{"compound": "ZrPdAl", "space_group": "P-62m", "method": "r2SCAN meta-GGA", "mean Bader basin volume V_Bader of Zr [Å³]": 14.5, "mean Bader basin volume V_Bader of Pd [Å³]": 27.1, "mean Bader basin volume V_Bader of Al [Å³]": 11.5}
{"compound": "C15 CaIr2", "space_group": "Fd-3m", "method": "r2SCAN meta-GGA", "mean Bader basin volume V_Bader of Ca [Å³]": 12.1, "mean Bader basin volume V_Bader of Ir [Å³]": 20.6}
{"compound": "Ni4YCaP4", "space_group": "P4/mmm", "method": "r2SCAN meta-GGA", "mean Bader basin volume V_Bader of Ca [Å³]": 11.8, "mean Bader basin volume V_Bader of Y [Å³]": 13.8, "mean Bader basin volume V_Bader of Ni [Å³]": 11.7, "mean Bader basin volume V_Bader of P [Å³]": 16.8}
{"compound": "Y8PtZn2", "space_group": "C2/m", "method": "r2SCAN meta-GGA", "mean Bader basin volume V_Bader of Y [Å³]": 22.3, "mean Bader basin volume V_Bader of Pt [Å³]": 43.8, "mean Bader basin volume V_Bader of Zn [Å³]": 37.3}
{"compound": "FeRu2(CO)6Cl6·3H2O", "space_group": "P-1", "method": "r2SCAN+U+rVV10", "mean Bader basin volume V_Bader of Fe [Å³]": 10.6, "mean Bader basin volume V_Bader of Ru [Å³]": 12.8, "mean Bader basin volume V_Bader of H [Å³]": 2.0, "mean Bader basin volume V_Bader of C [Å³]": 9.3, "mean Bader basin volume V_Bader of O [Å³]": 18.3, "mean Bader basin volume V_Bader of Cl [Å³]": 29.4}
{"compound": "InZn2Mg", "space_group": "P4/mmm", "method": "r2SCAN meta-GGA", "mean Bader basin volume V_Bader of Mg [Å³]": 6.4, "mean Bader basin volume V_Bader of Zn [Å³]": 20.6, "mean Bader basin volume V_Bader of In [Å³]": 25.7}
{"compound": "K2PdVSe4", "space_group": "Fddd", "method": "r2SCAN+rVV10", "mean Bader basin volume V_Bader of K [Å³]": 21.9, "mean Bader basin volume V_Bader of Pd [Å³]": 21.9, "mean Bader basin volume V_Bader of V [Å³]": 10.8, "mean Bader basin volume V_Bader of Se [Å³]": 34.3}
{"compound": "FeIBr5", "space_group": "C2/c", "method": "r2SCAN+U+rVV10", "mean Bader basin volume V_Bader of Fe [Å³]": 12.7, "mean Bader basin volume V_Bader of I [Å³]": 34.5, "mean Bader basin volume V_Bader of Br [Å³]": 38.0}
{"compound": "Pt4Rh4Ru", "space_group": "I4/mmm", "method": "r2SCAN meta-GGA", "mean Bader basin volume V_Bader of Ru [Å³]": 12.9, "mean Bader basin volume V_Bader of Rh [Å³]": 13.5, "mean Bader basin volume V_Bader of Pt [Å³]": 15.7}
{"compound": "barium thiocyanate (Ba(SCN)2)", "space_group": "C2/c", "method": "r2SCAN meta-GGA", "mean Bader basin volume V_Bader of Ba [Å³]": 26.4, "mean Bader basin volume V_Bader of C [Å³]": 11.1, "mean Bader basin volume V_Bader of N [Å³]": 20.5, "mean Bader basin volume V_Bader of S [Å³]": 31.7}
{"compound": "BiSr", "space_group": "C2/m", "method": "r2SCAN+rVV10", "mean Bader basin volume V_Bader of Sr [Å³]": 22.0, "mean Bader basin volume V_Bader of Bi [Å³]": 51.1}
{"compound": "Zn20Co2U", "space_group": "Fd-3m", "method": "r2SCAN meta-GGA", "mean Bader basin volume V_Bader of U [Å³]": 21.2, "mean Bader basin volume V_Bader of Co [Å³]": 12.8, "mean Bader basin volume V_Bader of Zn [Å³]": 14.4}
{"compound": "NpIn2SbO8", "space_group": "Cmmm", "method": "r2SCAN meta-GGA", "mean Bader basin volume V_Bader of In [Å³]": 11.6, "mean Bader basin volume V_Bader of Np [Å³]": 15.4, "mean Bader basin volume V_Bader of Sb [Å³]": 9.2, "mean Bader basin volume V_Bader of O [Å³]": 13.5}
{"compound": "La2SeS2", "space_group": "P-3m1", "method": "r2SCAN+rVV10", "mean Bader basin volume V_Bader of La [Å³]": 21.8, "mean Bader basin volume V_Bader of Se [Å³]": 36.2, "mean Bader basin volume V_Bader of S [Å³]": 29.6}
{"compound": "C11H9CdN7O4", "space_group": "P-1", "method": "r2SCAN+rVV10", "mean Bader basin volume V_Bader of Cd [Å³]": 14.8, "mean Bader basin volume V_Bader of C [Å³]": 10.1, "mean Bader basin volume V_Bader of O [Å³]": 14.9, "mean Bader basin volume V_Bader of N [Å³]": 11.9, "mean Bader basin volume V_Bader of H [Å³]": 6.0}
{"compound": "stannite-type CdCu2SiTe4", "method": "r2SCAN+rVV10", "mean Bader basin volume V_Bader of Cu [Å³]": 16.9, "mean Bader basin volume V_Bader of Cd [Å³]": 23.8, "mean Bader basin volume V_Bader of Si [Å³]": 17.3, "mean Bader basin volume V_Bader of Te [Å³]": 36.4}
{"compound": "BiZn2K2As", "space_group": "P-6m2", "method": "r2SCAN+rVV10", "mean Bader basin volume V_Bader of K [Å³]": 22.4, "mean Bader basin volume V_Bader of Zn [Å³]": 22.5, "mean Bader basin volume V_Bader of Bi [Å³]": 45.7, "mean Bader basin volume V_Bader of As [Å³]": 39.8}
{"compound": "CrBa3Sb2O9", "space_group": "P-3m1", "method": "r2SCAN+U", "mean Bader basin volume V_Bader of Ba [Å³]": 21.3, "mean Bader basin volume V_Bader of Cr [Å³]": 8.3, "mean Bader basin volume V_Bader of Sb [Å³]": 9.8, "mean Bader basin volume V_Bader of O [Å³]": 12.8}
{"compound": "Ac2MgCrO6", "space_group": "P21/c", "method": "r2SCAN+U", "mean Bader basin volume V_Bader of Mg [Å³]": 4.3, "mean Bader basin volume V_Bader of Cr [Å³]": 6.5, "mean Bader basin volume V_Bader of Ac [Å³]": 19.7, "mean Bader basin volume V_Bader of O [Å³]": 12.1}
{"compound": "PtNi2", "space_group": "Cmcm", "method": "r2SCAN meta-GGA", "mean Bader basin volume V_Bader of Ni [Å³]": 10.3, "mean Bader basin volume V_Bader of Pt [Å³]": 16.5}
{"compound": "IrRh4Mn", "space_group": "Cmmm", "method": "r2SCAN meta-GGA", "mean Bader basin volume V_Bader of Mn [Å³]": 9.5, "mean Bader basin volume V_Bader of Rh [Å³]": 14.1, "mean Bader basin volume V_Bader of Ir [Å³]": 16.5}
{"compound": "AuMn4S8", "space_group": "F-43m", "method": "r2SCAN meta-GGA", "mean Bader basin volume V_Bader of Au [Å³]": 23.3, "mean Bader basin volume V_Bader of Mn [Å³]": 9.5, "mean Bader basin volume V_Bader of S [Å³]": 23.1}
{"compound": "ScSr2O3Br", "space_group": "P4/nmm", "method": "r2SCAN+rVV10", "mean Bader basin volume V_Bader of Sr [Å³]": 17.2, "mean Bader basin volume V_Bader of Sc [Å³]": 8.5, "mean Bader basin volume V_Bader of O [Å³]": 15.3, "mean Bader basin volume V_Bader of Br [Å³]": 33.3}
{"compound": "InNi2Ac2", "space_group": "Cmmm", "method": "r2SCAN meta-GGA", "mean Bader basin volume V_Bader of Ac [Å³]": 26.9, "mean Bader basin volume V_Bader of Ni [Å³]": 19.8, "mean Bader basin volume V_Bader of In [Å³]": 34.5}